DFT results

* CsCl2 [#12], on the lattice of CsBr2: PBEsol (remark: without LO-TO splitting) highest zone-center phonon 358 cm⁻¹
* VTiHfSi6 [#8]: PBEsol (remark: without LO-TO splitting) highest zone-center phonon 366 cm⁻¹